DFT results

At the HISS level, Mg2Pb2SnS5 in R3m shows a computed widest gap in the density of states around EF of 0.911 eV and a computed energy separation between the highest filled and lowest empty states of 0.911 eV.

According to PBEsol+SOC, Pt2Cu(0001) surface in P63/mmc (d_slab = 6.6 Å) has a computed bandgap of 0.00 eV.

According to DFT-r2SCAN, a neutral Y-on-Pb antisite in Y5NiPb3 in P63/mcm (36-atom cell) has a DOS near EF (about ±0.4 eV) of 0.728 states/eV per atom.

According to DFT-PBEsol, the (100) surface of HfPd2Cu in I4/mmm (9.8 Å film) has a surface energy γ of 2.25 J m⁻².

At the DFT-PBEsol level, a neutral native C interstitial (C_i) in Ti2CSi in P63/mmc (pure-element reservoirs, 32-atom supercell) shows a formation energy E_f of 0.94 eV.

According to r2SCAN+SOC, Pb substituting for Cu (Pb_Cu) in cupric oxide in P42/mmc (5% Pb doping) has a DOS near EF (about ±0.4 eV) of 0.519 states/eV per atom.

According to DFT-HSE06, O substituting for N (O_N) (next to 5 Sc and 1 Y) in Y2Sc3In2N7 in I4mm (7.14% O doping) (remark: doubtful) has a computed widest gap in the density of states around EF of 0.814 eV.

According to r2SCAN+D3(BJ), a neutral In vacancy defect (v_In) (site 2 of 5) in ordered In0.625Al0.375As in Pm (pure-element reservoirs, 32-atom supercell) (remark: doubtful: it includes the strain energy of another functional's geometry) has a formation energy E_f of 3.83 eV.

According to DFT-PBEsol, Sr2RhGa6(10-10) surface in P-3m1 (d_slab = 20.8 Å) has a DOS near EF (about ±0.2 eV) of 0.421 states/eV per atom.

According to HSE06+D3(BJ), SbSe in C2/m has a DOS near EF (about ±0.2 eV) of 0.035 states/eV per atom.

At the SevenNet-0 (machine-learned potential) level, Ag substituting for Cr (Ag_Cr) in A15 Cr3Ge (1/24 substitution) shows a ΔE_sub of 2.42 eV.

At the HISS level, CoPtCu2(110) surface in P4mm (d_slab = 3.8 Å) shows a work function φ of 4.97 eV.

According to DFT-r2SCAN, the (10-10) surface of Mg5Bi in R32 (8.0 Å film) has a work function φ of 3.44 eV.

At the BLYP level, Sr2BiSbO2S3 in Cm shows a reciprocal of the direction-averaged inverse hole effective mass of 0.566 m₀.

At the r2SCAN+D3(BJ) level, a neutral In vacancy (site 6 of 8) in In8Te4Se3S in Pm (32-atom cell) shows a computed widest gap in the density of states around EF of 0.449 eV and a computed energy separation between the highest filled and lowest empty states of 0.000 eV.

At the r2SCAN+D3(BJ)-ATM level, Ti4InSbN2(11-20) surface in P-6m2 (d_slab = 6.3 Å) shows a work function φ of 3.71 eV.